Q: What does transition-state theory on optB88-vdW//r2SCAN+rVV10 give for the reaction MoCl5 → MoCl4* + Cl* on a-HfO2 surface covered with fluorine at 6.7 atoms/nm² (A = 1.19 nm², P = 10 Pa) (remark: r2SCAN+rVV10 missed its lab check on sticking probabilities; a lower path may exist; one patch of a glass that a learned potential made; the slab has a lower form)?
A: The Arrhenius activation energy at 250 °C, relative to the adsorbed state is 0.13 eV, the log10 of the first-order rate constant for reaction of the adsorbed species, in s⁻¹, at 250 °C is 11.0, the log10 kr (reverse reaction, kr in s⁻¹) at 250 °C is 6.8 and the log10 of the forward rate per site in s⁻¹ at 250 °C, ignoring the reverse reaction is 4.1.

Q: What does transition-state theory on r2SCAN+rVV10 give for the reaction O-H* + HfCl4 → O-HfCl3* + HCl at a full inhibitor layer of (dimethylamino)dimethyl(octyl)silane (bound by SiMe2(nOct)(NMe2) + H* → SiC10H23* + C2H7N; 2.8 per nm²) on amorphous SiO2 surface with an OH density of 4.1 nm⁻² (A = 1.45 nm², P = 10 Pa) (remark: not checked against measurements; one patch of a glass that a learned potential made; the slab has a lower form; with estimated vibrations)?
A: The Arrhenius activation energy at 250 °C, relative to the adsorbed state is 2.03 eV, the log10 of the forward prefactor in s⁻¹ at 250 °C, with the adsorbed state as the initial state is 11.6, the log10 of the first-order rate constant for reaction of the adsorbed species, in s⁻¹, at 250 °C is -7.9, the log10 kr (reverse reaction, kr in s⁻¹) at 250 °C is 12.0 and the log10 γ (γ = reaction probability per collision) at 250 °C is -19.2.

Task: estimate the transition-state theory on rev-vdW-DF2//r2SCAN+rVV10 result for the reaction C8H20NSi* + H2O → SiMe2(nBu)(NMe2) + OH* at a full inhibitor layer of butyl(dimethylamino)dimethylsilane (bound by SiMe2(nBu)(NMe2) → SiC8H20N* + ½ H2; 1.3 per nm²) on bare copper(111) (A = 1.48 nm², P = 10 Pa) (remark: r2SCAN+rVV10 missed its lab check on layers' densities and losses).
Answer: Arrhenius activation energy at 250 °C, relative to the adsorbed state 1.09 eV, log10 of the first-order rate constant for reaction of the adsorbed species, in s⁻¹, at 250 °C -0.1, log10 kr (reverse reaction, kr in s⁻¹) at 250 °C -1.7, activation energy from the local Arrhenius slope for gaseous product desorption at 250 °C 0.93 eV, log10 of the desorption rate constant of the gaseous product in s⁻¹ at 250 °C 9.5 and log10 γ (γ = reaction probability per collision) at 250 °C -11.2

Q: What does transition-state theory on r2SCAN+rVV10 give for the reaction Ru(EtCp)2 → C14H17Ru* + H* (by C-H scission; Ru(EtCp)2 = bis(ethylcyclopentadienyl)ruthenium) at a full inhibitor layer of 1,3-diisopropylimidazol-2-ylidene (bound by IiPr → C9H15N2* + ½ H2; 1.9 per nm²) on bare Ru(0001) (1.57 nm² cell, gas at 10 Pa) (remark: not checked against measurements; with estimated vibrations)?
A: The Arrhenius activation energy at 250 °C, relative to the adsorbed state is 0.91 eV, the log10 of the forward prefactor in s⁻¹ at 250 °C, with the adsorbed state as the initial state is 12.8, the log10 of the first-order rate constant for reaction of the adsorbed species, in s⁻¹, at 250 °C is 4.1, the log10 kr (reverse reaction, kr in s⁻¹) at 250 °C is 8.6 and the log10 γ (γ = reaction probability per collision) at 250 °C is -8.8.

Q: What does transition-state theory on optB88-vdW//r2SCAN+rVV10 give for the reaction Ru(EtCp)(NC4H4) → C11H12NRu* + H* (by C-H scission, on the surface's metal atoms; Ru(EtCp)(NC4H4) = (ethylcyclopentadienyl)(pyrrolyl)ruthenium) at a full inhibitor layer of acetic acid (bound by AcOH → C2H3O2* + ½ H2; 5.6 per nm²), less one molecule per cell, on bare (100) face of TiN (A = 1.78 nm², P = 10 Pa) (remark: not checked against measurements; from a constrained structure, not a true saddle; its electronic state is in doubt; with estimated vibrations)?
A: The Arrhenius activation energy at 250 °C, relative to the adsorbed state is 1.67 eV and the log10 of the first-order rate constant for reaction of the adsorbed species, in s⁻¹, at 250 °C is -3.0.

Q: What does transition-state theory on rev-vdW-DF2//r2SCAN+rVV10 give for the reaction HfCl4 → HfCl3* + Cl* at a full inhibitor layer of ethanethiol (bound by EtSH → C2H5S* + ½ H2; 6.1 per nm²), less one molecule per cell, on bare W(110) (1.48 nm² cell, gas at 10 Pa) (remark: not checked against measurements; from a constrained structure, not a true saddle; the top may be a constrained point on the way into the layer; the top of the way in, as none of the reaction's own was located; with estimated vibrations)?
A: The Arrhenius activation energy at 250 °C, relative to the adsorbed state is 0.30 eV, the log10 of the first-order rate constant for reaction of the adsorbed species, in s⁻¹, at 250 °C is 8.8, the log10 kr (reverse reaction, kr in s⁻¹) at 250 °C is 1.8 and the log10 of the forward rate per site in s⁻¹ at 250 °C, ignoring the reverse reaction is -1.4.